r2SCAN+SOC run on BaAu2AgGa in I-4m2, (100) surface, 4.4 Å film finished: work function = 2.93 eV
PBEsol+SOC run on CeOs2Si2 in I4/mmm, (100) surface, 6.2 Å film finished: work function = 4.30 eV
r²SCAN run on CoPtCu4(10-10) surface in P-3m1, trigonal, 4.5-Å-thick slab finished: work function = 4.74 eV
GGA-PBEsol run on TiNbMo2N4(11-20) surface in P-6m2, hexagonal, 7.1-Å-thick slab finished: work function = 3.85 eV
r²SCAN run on Hf5Zn in Cmmm, (010) surface, 19.4 Å film finished: work function = 3.87 eV
MS-B86bl run on Zr2Ni4ZnAl(10-10) surface in P-3m1, trigonal, 3.5-Å-thick slab finished: work function = 3.44 eV
r²SCAN run on NbV2Ga2, (001)-oriented film, approximately 10 Å in thickness, {110}-oriented in the parent tetragonal frame, tantalum in place of the outermost vanadium finished: work function = 3.64 eV
HSE12s run on Ti3AgTe6 in R-3, (11-20) surface, 9.8 Å film finished: work function = 5.00 eV
GGA-PBEsol run on MnCuGa(10-10) surface in P-62m, hexagonal, 20.1-Å-thick slab finished: work function = 4.66 eV
HSE06 run on Ta5Mo2(100) surface in I4/mmm, tetragonal, 4.8-Å-thick slab finished: work function = 3.69 eV
GGA-PBEsol run on ThCr2Si2-type BaRu2As2(101) surface, 7.8-Å-thick slab finished: work function = 4.24 eV
GGA-PBEsol run on V2Fe3Si(10-10) surface in P6_3/mmc, hexagonal, 8.0-Å-thick slab (remark: doubtful) finished: work function = 4.59 eV
HSEsol run on Ti4SiBi2(101) surface in I4/mcm, tetragonal, 11.1-Å-thick slab finished: work function = 3.83 eV
r²SCAN run on Ba5Ca, (10-10)-oriented film, thickness ≈ 13 Å, indexed as {11-20} in the underlying hexagonal cell, La substituted for the outermost Ba finished: work function = 2.78 eV
HSE06 run on LaPdCuGa(11-20) surface in R3m, rhombohedral, 4.3-Å-thick slab finished: work function = 3.70 eV
r²SCAN run on ThFe2Ge2 in I4/mmm, (101) surface, 3.8 Å film finished: work function = 4.53 eV
r²SCAN run on Zr4CuC2N(11-20) surface in R-3m, rhombohedral, 4.9-Å-thick slab finished: work function = 3.08 eV
HISS run on Ni2In3(11-20) surface in P-3m1, trigonal, 4.4-Å-thick slab (remark: doubtful: the k-mesh, or the interpolation on it, may be too coarse) finished: work function = 4.41 eV
r²SCAN run on CuPSe(001) surface in Pnma, orthorhombic, 10.7-Å-thick slab finished: work function = 5.21 eV
LDA run on Pd3Au4Cu(010) surface in C2/m, monoclinic, 8.0-Å-thick slab (remark: doubtful: the k-mesh, or the interpolation on it, may be too coarse) finished: work function = 5.51 eV
BLYP run on ZrTiAs2(11-20) surface in R3m, rhombohedral, 5.5-Å-thick slab finished: work function = 3.67 eV
MS-PBEl run on ZrReSe4 in C2/m, monoclinic, two-dimensional (2D) nanosheet, 2 ML finished: work function = 5.32 eV
rev-vdW-DF2 run on Mg5Zn(110) surface in P4/mmm, tetragonal, 6.7-Å-thick slab finished: work function = 3.98 eV
GGA-PBEsol run on Nb5Pd4Au in P4/mmm, (110) surface, 3.9 Å film finished: work function = 4.28 eV